Calculated properties

1. ScCoH6 (R-3m): SevenNet-l3i5 (machine-learned potential) min. optical phonon freq. at Γ (imag. as negative) 113.4 cm-1
2. SrCa2O3 (P-3m1): PET-OMat-S+D3(BJ) (machine-learned potential) modulus of rigidity (Hill average) 69.87 GPa, E_Hill 170.5 GPa, C11 189.4 GPa, C12 56.21 GPa, C13 57.07 GPa, C33 194.2 GPa
3. Rb2CdF6 (Fm-3m): r²SCAN (remark: doubtful) average of the 6 shortest interatomic distances from the Cd site 2.045 Å
4. PdMnO2 (R-3m): LAK magnetic moment per atom 0.97 μB per atom
5. Au2GaAlSe4 (I-42m): PBEsol+D3(BJ) (remark: without LO-TO splitting) highest Γ-point phonon frequency 365 cm-1
6. Zr2InMg (P4/mmm): SG4 min. optical phonon freq. at Γ (imag. as negative) 110.7 cm-1
7. Sr2ZnAl3 (Cm): GGA-PBEsol min. optical phonon freq. at Γ (imag. as negative) 89.96 cm-1, electron-phonon coupling constant λ 0.336, mean free path le of conduction electrons at 300 K 7.030 nm
8. TiTaV2Ge2 (P4mm): GGA-PBEsol electronic density of states near the Fermi level (within about 0.2 eV) 0.479 states/eV per atom, modulus of rigidity (Hill average) 48.77 GPa, E_Hill 134.6 GPa, C11 222.6 GPa, C12 218.4 GPa, C13 109.2 GPa
9. CuGePO (R3m): RPA@r2SCAN formation enthalpy -0.53 eV per atom
10. Sr3AsFBr2 (P4/mmm): PET-MAD-S 1.6 (machine-learned potential) modulus of rigidity (Hill average) 21.07 GPa, E_Hill 51.89 GPa, C11 83.45 GPa, C12 10.54 GPa, C13 7.22 GPa, C33 73.88 GPa
11. Cs2CaO2 (P-3m1): GGA-PBEsol calculated Eg (direct) 1.649 eV
12. Cd3HgO4 (Pm-3m): HSE electronic density of states near the Fermi level (within about 0.4 eV) 0.073 states/eV per atom, Γ-point frequency of the computational cell's topmost phonon branch 379.0 cm-1, CdO–HgO mixing energy (Fm-3m endmembers as reference) 7.642 meV/atom
13. VCoGe (F-43m): LAK hole effective mass (harmonic mean over directions) 1.380 m_0
14. Cs2MgIBr3 (Immm): r²SCAN mean I NN distance 2.895 Å
15. 2H-barium nickel trioxide, ε = -3% along [0001], all other strain components zero: HSE (remark: without LO-TO splitting) highest Γ-point phonon frequency 694 cm-1
16. WTi3C4 (P-6m2): GGA-PBEsol electronic density of states near the Fermi level (within about 0.2 eV) 0.904 states/eV per atom
17. SrAgZnGe2 (I-4m2): r²SCAN (remark: without LO-TO splitting) highest Γ-point phonon frequency 229 cm-1
18. BeZnSnSiAs4 (I-4): MACE-MPA-0 (machine-learned potential) (remark: without LO-TO splitting) highest Γ-point phonon frequency 460 cm-1
19. tetragonal yttrium dicarbide: LDA+SOC electronic density of states near the Fermi level (within about 0.2 eV) 0.264 states/eV per atom, average Fermi velocity 9.130 10⁵ m/s
20. Co4PtNi (P6/mmm): MS-B86bl electronic density of states near the Fermi level (within about 0.2 eV) 0.718 states/eV per atom, degree of spin polarisation around EF -60.90 %, max. atomic spin moment ms 1.999 Bohr magnetons
21. L12 Pt3Sn (Pm-3m), ε_biax = +1% in the (111) plane: r²SCAN electronic density of states near the Fermi level (within about 0.2 eV) 0.295 states/eV per atom, average Fermi velocity 3.155 10⁵ m/s, strain energy 3.148 meV/atom, mean in-plane stress (negative in compression) 2.973 GPa
22. Mn2CoGa (F-43m): PBEsol+SOC (remark: doubtful: the run may have ended in a false, metastable or unconverged electronic or spin state) electronic density of states near the Fermi level (within about 0.2 eV) 1.218 states/eV per atom, max. atomic spin moment ms 3.100 Bohr magnetons, largest single-atom μ_orb (magnitude) 0.060 Bohr magnetons
23. CsRbLa2O4 (P-6m2), ε_biax = +3% in the (0001) plane: DFT-LDA calculated Eg (direct) 3.108 eV
24. RbK5P2 (P3m1), -0.75% biaxial strain in the (0001) plane: GGA-PBEsol calculated Eg (direct) 0.343 eV